DFT results

formula, system, method, remark, result
gaseous W(OMe)3⁻, "triplet, anion of: trimethoxotungsten", ωB97X-D3(BJ), -, Hirshfeld charge of the tungsten atom 0.09 e; net charge of each methoxo ligand from Hirshfeld analysis -0.36 e; Hirshfeld ρ_s(W) 1.78; spin population on each methoxido ligand from Hirshfeld analysis 0.07
amorphous In-Ga-Zn oxide (In:Ga:Zn = 4:2:3), "O atom (neighbours Ga at 1.87 Å (which has 4 O), Ga at 1.90 Å (4 O), Zn at 2.10 Å (4 O), In at 2.38 Å (5 O); 2.35 Å from the defect) at interstitial H (charge -1; as H on metal; nearest metals In at 1.9 Å, In at 1.9 Å, Ga at 2.8 Å, Ga at 2.9 Å and In at 3.2 Å)", r2SCAN meta-GGA, such values missed their lab check; a learned potential made the glass; usually not the lowest form at this charge, ¹⁷O quadrupolar coupling constant C_Q -4.13 MHz; quadrupolar asymmetry 0.69
one Ti atom on free-standing monolayer 1H-WSe2 with a vacancy of one W and all its six Se neighbours, where it lands, r2SCAN+rVV10, -, "Bader effective charge of Ti, positive for electron loss 1.36 e; site-projected moment of Ti (Hirshfeld scheme) 0.07 μB; net spin moment 2 μB; nearest-neighbor Ti–Se distance 2.50 Å; nearest-neighbor Ti–W distance 2.93 Å"
"amorphous Si₃N₄, surface groups: 4.3 NH₂/nm² + 4.3 NH/nm²", "reaction N-H* + Hf(NMe2)4 → N-Hf(NMe2)3* + HNMe2 (Hf(NMe2)4 = tetrakis(dimethylamido)hafnium) at a full inhibitor layer of acetylacetone (enol) (bound by Hacac + NH2* → C5H7O2* + NH3; 3.4 per nm²), 1.16 nm² surface unit cell, gas-phase pressure of 10 Pa", transition-state theory on rev-vdW-DF2//r2SCAN+rVV10, "not checked against measurements; from a constrained structure, not a true saddle; its edge-sharing tetrahedra may be unusually reactive; one patch of a glass that a learned potential made; the final products' energy is unknown; the slab has a lower form; with estimated vibrations", "lg(r_net / s⁻¹) per site, competing pathways excluded, T = 150 °C -68.4; lg(r_net / s⁻¹) per site, competing pathways excluded, T = 250 °C -56.6; lg(r_net / s⁻¹) per site, competing pathways excluded, T = 350 °C -48.6"